First-principles data

According to r2SCAN+U shifted to the HSE06 gap, GaTiV2O6 (R3) has a computed absorption onset energy minus bandgap of 0.02 eV, a direct absorption edge (α = 10 μm⁻¹) of 1.41 eV, an α_dir(589 nm) of 37 per μm and an ideal solar cell efficiency for a 0.5 μm thick absorber with direct absorption only of 32.6 %.
At the r2SCAN+U level, V2F7 (P21) shows an average net Bader charge per V atom of 2.28 e and an average net Bader charge per F atom of -0.65 e.
According to r2SCAN meta-GGA, Y3ZnGe3 (C2/m) has a bulk resistivity times mean free path along the axis where the product is largest of 57.8 ×10⁻¹⁶ Ω m² and a transport spin polarisation of 0.0 %.
At the r2SCAN meta-GGA level, Hf2TiNiRh2Al3 (Amm2) shows a ⟨V_Bader⟩(Hf) of 13.7 Å3, a ⟨V_Bader⟩(Ti) of 10.5 Å3, a ⟨V_Bader⟩(Ni) of 24.2 Å3, a ⟨V_Bader⟩(Rh) of 25.2 Å3 and a ⟨V_Bader⟩(Al) of 9.8 Å3.